First-principles data

Crystal	Symmetry	System	Method	Remark	Result
4H-SiC(0001), with one OH on each top Si atom	-	ordered monolayer of the silanetriol C6H8O3Si (O-H* + R-Si(OH)3 → O-Si(OH)2R* + H2O, R = phenyl), 4.07 molecules per nm², 2 per cell	rev-vdW-DF2	not checked against measurements; on the hexagonally stacked one of this polytype's two terraces; the silanes aren't cross-linked	reaction energy per molecule (from the uncoated surface and the gas, negative if favourable) -0.34 eV; reaction energy per area (from the uncoated surface and the gas, negative if favourable) -1.4 eV/nm²
Si(100)-(2×1) with every dimer capped by one OH and one H, the OH groups aligned on one side of the row	-	C atom (in CH2; bonded to 2 H, and to 2 Si of the surface) of reacted CH2 (inserted into a surface Si-Si bond), surface concentration Γ = 0.85 nm⁻²	PBEsol ΔSCF on r²SCAN+rVV10 geometries	not checked against measurements; the surface is metastable, as it has a lower form; other products may be lower	core-level C 1s binding-energy shift (relative to C bonded to 4 H in gaseous CH4) -2.69 eV
a-InZnO (In:Zn = 5:1)	-	O atom (neighbours In at 2.05 Å (which has 4 O), In at 2.15 Å (5 O), In at 2.25 Å (5 O), In at 2.38 Å (6 O); 2.63 Å from the defect) at an O vacancy (charge +2; the missing O was bonded to 2 In and 2 Zn; nearest metals Zn at 2.3 Å, In at 2.4 Å, In at 2.4 Å, Zn at 2.7 Å and In at 3.8 Å)	LAK ΔSCF on r²SCAN geometries	not checked against measurements; a learned potential made the glass; without the cell's charged background, about 0.2 eV higher per unit of positive charge	core-level O 1s binding-energy shift (relative to its element's mean in the defect-free film) 0.69 eV
am-HfO2 with a surface F concentration of 6.7 at./nm²	-	Cl atom (bonded to Ti, and to Hf of the surface) of intact adsorbed TiCl4, surface concentration Γ = 0.84 nm⁻²	HSE06 ΔSCF on r²SCAN+rVV10 geometries	its lab check passed, but had no case like this; one small patch, and a learned potential made the glass; the surface is metastable, as it has a lower form; a bond of the surface opens	core-level Cl 2p3/2 binding energy (from the vacuum level of the adsorbate-free surface, calibrated to one measured line) 204.35 eV
Al2O3 on 4H-SiC(0001)	-	Al atom (bonded to 3 O at 1.81 to 1.91 Å and 1 Al at 2.48 Å; 1.9 Å from the defect's centre; 5.0 Å into the amorphous Al2O3 from the interface at the C face (000-1) of 4H-SiC) at an O vacancy (charge 0; 5.3 Å into the amorphous Al2O3 from the interface at the C face (000-1) of 4H-SiC) in a stack	r²SCAN ΔSCF on HSE06 geometries	atoms' shifts narrowly missed their lab check; one small model of the interface; the frozen core made Al's shifts 12% off in test molecules	core-level Al 2p binding-energy shift (relative to the mean line inside the amorphous Al2O3 without the defect) -0.86 eV
Ge-Ge bond-breaking attack of OH⁻(aq) on the Ge(GeH3)(OH)F-GeH3 cluster model of germanium	-	3 added explicit waters, c(etchant) = 1 mol/L, along the associative path	ωB97M-V/SMD//B3LYP-D4	this method missed its lab check	electronic energy of the reactant complex relative to the separated reactants -61.5 kJ/mol; electronic energy of the first transition state relative to the separated reactants (Ge-O forms and H transfer) -40.2 kJ/mol; electronic energy of the first intermediate relative to the separated reactants (adduct) -86.8 kJ/mol; electronic energy of the second transition state relative to the separated reactants (Ge-Ge breaks) -23.3 kJ/mol; electronic energy of the second intermediate relative to the separated reactants (with the bond broken and a new group on the center) -23.3 kJ/mol; electronic energy of the third transition state relative to the separated reactants (H transfer) 11.3 kJ/mol
loss of one H atom from adsorbed CH3OH to the Ir(111) surface, leaving CH2OH* and H*, at a CO precoverage of 3.9 per nm²	-	surface cell area 1.03 nm²	RPBE//rev-vdW-DF2	not checked against measurements	reaction energy (each species adsorbed separately) 0.19 eV
H-terminated Si0.5Ge0.5(100)-(2×1) with one H per dimer atom	-	etch step (*GeH)(*Si)2SiH + HCl(g) → (*Si)2SiHCl + *GeH2 (HCl breaking the Si-Ge dimer bond), initial coordination shell of Si: H at 1.49 Å, two Si at 2.35 and 2.36 Å, Ge at 2.46 Å, rupture of the 2.46 Å bond, supercell area 1.22 nm²	rev-vdW-DF2//r²SCAN+rVV10	not checked against measurements; one random arrangement of the alloy	adsorption energy before reaction (negative if bound) -0.16 eV; reaction energy (from the separated reactants to the product) -0.84 eV
hexagonal AlTi2N	P63/mmc	Fe-for-Ti substitution	RPBE on r²SCAN geometries	not checked against measurements	solution energy (against bulk Fe and bulk Ti) 2.27 eV
cubic zirconium nitride	Fm-3m	[111] tensile test under a steady hydrostatic tensile preload of 2 GPa, otherwise free to deform, stress and strain zeroed after preloading	r²SCAN	past the first instability in r2SCAN	transverse strain (perpendicular to the load and to [1-10], at 50% tensile strain) -4.5 %
2H-aluminum nitride	-	vanadium-for-Al substitution, charge 0, spin 1, about C3v symmetry, nucleus: Al with 4 N at 1.88 to 1.90 Å, 3.05 Å from the atom with the most spin, mean of 3 alike	DD-PBE0 on HSE06 geometries	-	quadrupole coupling eQVzz/h of ²⁷Al 1.69 MHz; net spin on the atom (in its Voronoi cell) 0.004 electrons
bare (111)-oriented copper surface	-	N atom (bonded to 2 C and Ge; N-C 1.44 to 1.45 Å, N-Ge 1.82 Å; one of 2 alike) of intact adsorbed Ge(NMe2)4, surface concentration Γ = 1.14 nm⁻²	RPBE ΔSCF on r²SCAN+rVV10 geometries	not checked against measurements; the hole is probably overscreened in this small cell	core-level N 1s binding-energy shift (relative to N bonded to 2 C and Ge in gaseous Ge(NMe2)4, after adding the adsorbate-free surface's work function) 0.46 eV
the gas-phase protolysis Ta(NH2)2I3 + NH3 → Ta(NH2)3I2 + HI	-	-	r²SCAN-D4//ωB97X-D3(BJ)	the same calculation in ωB97M-V missed its lab check on transition metals' reaction enthalpies	reaction enthalpy at 298 K 39.3 kJ/mol
gaseous butylamine (BuNH2)	-	C atom (bonded to 2 H and 2 C; C-C 1.52 to 1.53 Å), free gas-phase molecule	CCSD(T) with a fixed core hole on r²SCAN+rVV10 geometries	-	core-level C 1s binding-energy shift (relative to C bonded to 4 H in gaseous CH4) -0.45 eV
the gas-phase ligand exchange Si(CH2CH3)(CH3)3 + Zn(C2H5)2 → Si(CH2CH3)2(CH3)2 + Zn(C2H5)(CH3)	-	-	r²SCAN-D4//ωB97X-D3(BJ)	not checked against measurements	reaction enthalpy at 298 K -8.5 kJ/mol
non-polar orthorhombic (Pbcn) HfO2 with Mg on 6.25% of the cation sites and Nb on 12.5% of the cation sites	-	stress-free, one quasi-random Hf26Nb4Mg2O64 cell	r²SCAN	not checked against measurements	energy relative to the polar Pca21 phase 5.0 meV per formula unit
the reaction Si2H6* → 2 SiH3* on Si-terminated NiSi2(111) precovered with 1.7 PF3 per nm²	-	1.15 nm² cell	r²SCAN+rVV10//rev-vdW-DF2	not checked against measurements; an adsorbed state may be short-lived	reaction energy (each species adsorbed separately) -1.31 eV
loss of H⁺ from [Pt(NO3)(H2O)3]⁺ to give [Pt(NO3)(OH)(H2O)2] in water	-	ligand, in any protonation state: nitrate	ωB97M-V/SMD//B3LYP-D4 with 12 explicit outer waters	this method missed its lab check; the method's mean absolute error on like measurements is 1.6 log units	pKa at 25 °C 1.0; standard Gibbs energy of reaction at 25 °C 5.5 kJ/mol
the transition state of the gas-phase reaction HfCpCl3 + cyclo[OSiH2OSiH2OSiH2OSiH2] → Hf(OSiH2OSiH2OSiH2OSiH2(cyclo[CHCHCHCHCH]))Cl3	-	singlet path; second reactant: a molecular model of a siloxane ring of four Si; surface modeled: silica	ωB97X-D3(BJ)	another of the model's groups binds in the highest saddle, which may lie too low	magnitude of the imaginary frequency 143 cm-1; Hf-O Mayer bond order (additional bond between the two reactants) 0.22; C-Si distance (additional bond between the two reactants) 2.74 Å; C-Si Mayer bond order (additional bond between the two reactants) 0.20; total Hirshfeld charge on the first reactant's atoms -0.09 e
molybdenum	Im-3m	ordered alloy with Mg on 1 of 16 Mo sites, Mo15Mg (Pm-3m), neutral cell, [100] uniaxial tension with lateral and shear stresses relaxed	r²SCAN	-	volume change (at 1% tensile strain) 0.5 %; volume change (at 2.5% tensile strain) 1.2 %; volume change (at 5% tensile strain) 2.3 %; volume change (at 7.5% tensile strain) 3.4 %; volume change (at 10% tensile strain) 4.3 %; volume change (at 12.5% tensile strain) 5.0 %
added Ga atom in a-TiSi	-	optimized from starting points in the largest free-volume pockets, avg. over sites	PBEsol on r²SCAN geometries	the same calculation in r2SCAN missed its lab check; a learned potential made the glass; single hops understate the barrier to diffusion	barrier of the easiest single hop 0.98 eV; solution energy at the easiest hop's saddle (against bulk Ga) 1.52 eV
baddeleyite (zirconia)	-	Cl-Nb pair (Cl_O–Nb_Zr), charge +1, spin 1/2, on the O site with 3 Zr at a mean 2.09 Å, about C1 symmetry, nucleus: Zr with 7 O at 2.05 to 2.26 Å, 3.48 Å from the atom with the most spin	HSE	hardly checked against measurements for such a metal; the isotropic part is numerically unsure by about 3 MHz; the isotropic part lacks core polarization	principal ⁹¹Zr hyperfine value (smallest in size) -7.20 MHz; principal ⁹¹Zr hyperfine value (middle in size) -8.32 MHz; principal ⁹¹Zr hyperfine value (largest in size) -9.57 MHz
Ge_Nb substitutional defect in amorphous Ni60Nb40	-	arithmetic mean over sites	r²SCAN	not checked against measurements; a learned potential made the glass; only 1 site gave a value; sites were chosen for an easy hop of the host's atom	barrier to hop into a neighbouring Nb vacancy 0.24 eV
octafluorocyclobutane adsorbed on θ-TaN(0001), with a full layer of NH in the places of the next N	-	molecular adsorption, coverage 1.12 nm⁻²	rev-vdW-DF2	not checked against measurements; an idealized termination	adsorption energy (negative if bound) -0.28 eV